{"compound": "BaSF", "space_group": "No. 12", "method": "HSEsol+SOC", "remark": "without LO-TO splitting", "highest optical phonon frequency at Γ [1/cm]": 522}
{"compound": "EuPtSn2Si", "space_group": "No. 107", "method": "HISS", "remark": "without LO-TO splitting", "highest optical phonon frequency at Γ [1/cm]": 374}
{"compound": "Sc2PdAg", "space_group": "No. 225", "method": "HSE06 hybrid DFT", "remark": "without LO-TO splitting", "highest optical phonon frequency at Γ [1/cm]": 233}
{"compound": "cubic SnO2", "space_group": "No. 205", "system": "shear strain of +1.5% between the [110] and [001] directions", "measured": "unstrained SnO2 (rutile, P42/mnm): highest zone-centre phonon 777 cm⁻¹ (single crystal, B2g mode)", "method": "DFT (PBEsol)", "remark": "without LO-TO splitting", "highest optical phonon frequency at Γ [1/cm]": 631}
{"compound": "Pt4Cd", "space_group": "No. 166", "method": "r2SCAN meta-GGA", "remark": "without LO-TO splitting", "highest optical phonon frequency at Γ [1/cm]": 184}
{"compound": "Ge3Si6C", "space_group": "No. 8", "system": "+3% strain applied along the [001] axis", "method": "r2SCAN meta-GGA", "remark": "without LO-TO splitting", "highest optical phonon frequency at Γ [1/cm]": 610}
{"compound": "WPt5", "space_group": "No. 189", "method": "r2SCAN meta-GGA", "remark": "without LO-TO splitting", "highest optical phonon frequency at Γ [1/cm]": 183}
{"compound": "ordered Cd0.6Zn0.4Se0.6S0.2Te0.2", "space_group": "No. 8", "system": "-1% strain applied along the [010] axis", "method": "HSE06 hybrid DFT", "remark": "without LO-TO splitting", "highest optical phonon frequency at Γ [1/cm]": 295}
{"compound": "Nb8Ag", "space_group": "No. 139", "method": "DFT (PBEsol)", "remark": "without LO-TO splitting", "highest optical phonon frequency at Γ [1/cm]": 227}
{"compound": "Ba2SH2", "space_group": "No. 164", "method": "DFT-LDA", "remark": "without LO-TO splitting", "highest optical phonon frequency at Γ [1/cm]": 765}
{"compound": "AgAlS2", "space_group": "No. 33", "system": "under 6 GPa pressure", "method": "r²SCAN+D4", "remark": "without LO-TO splitting", "highest optical phonon frequency at Γ [1/cm]": 510}
{"compound": "Cd8S3SeTe4", "space_group": "P3m1", "method": "PET-OMat-S (machine-learned potential)", "remark": "without LO-TO splitting", "highest optical phonon frequency at Γ [1/cm]": 263}
{"compound": "W3MoN4", "space_group": "P-6m2", "method": "PET-OMAD-S (machine-learned potential)", "remark": "without LO-TO splitting", "highest optical phonon frequency at Γ [1/cm]": 538}
{"compound": "Ti2V3Mn", "space_group": "R-3m", "method": "r2SCAN meta-GGA", "remark": "without LO-TO splitting", "highest optical phonon frequency at Γ [1/cm]": 374}
{"compound": "ordered Cd0.25Hg0.75S0.5Te0.5", "space_group": "No. 160", "method": "PET-MAD-S 1.6 (machine-learned potential)", "remark": "without LO-TO splitting", "highest optical phonon frequency at Γ [1/cm]": 265}
{"compound": "K5CuO2Te", "space_group": "No. 123", "method": "PET-MAD-S 1.6 (machine-learned potential)", "remark": "without LO-TO splitting", "highest optical phonon frequency at Γ [1/cm]": 630}
{"compound": "Cs3RbS2", "space_group": "P-4m2", "system": "at 0.5 GPa", "method": "PET-OMat-S (machine-learned potential)", "remark": "without LO-TO splitting", "highest optical phonon frequency at Γ [1/cm]": 169}
{"compound": "MgCd2Te3", "space_group": "Cmc21", "method": "HSE06 hybrid DFT", "remark": "without LO-TO splitting", "highest optical phonon frequency at Γ [1/cm]": 247}
{"compound": "MgHg2TeSSe", "space_group": "No. 4", "method": "r2SCAN meta-GGA", "remark": "without LO-TO splitting", "highest optical phonon frequency at Γ [1/cm]": 332}
{"compound": "FeCoSi2", "space_group": "No. 123", "method": "MACE-MPA-0 (machine-learned potential)", "remark": "without LO-TO splitting", "highest optical phonon frequency at Γ [1/cm]": 409}
{"compound": "HfVAl2", "space_group": "No. 123", "method": "MACE-MPA-0 (machine-learned potential)", "remark": "without LO-TO splitting", "highest optical phonon frequency at Γ [1/cm]": 307}
{"compound": "InGaScP3", "space_group": "No. 186", "method": "r2SCAN meta-GGA", "remark": "without LO-TO splitting", "highest optical phonon frequency at Γ [1/cm]": 389}
{"compound": "Na2ScInCl6", "space_group": "R3", "system": "on the lattice of Na2ScInBr6", "method": "DFT (PBEsol)", "remark": "without LO-TO splitting", "highest optical phonon frequency at Γ [1/cm]": 261}
{"compound": "AuIn2Sn", "space_group": "I-4m2", "method": "DFT (PBEsol)", "remark": "without LO-TO splitting", "highest optical phonon frequency at Γ [1/cm]": 130}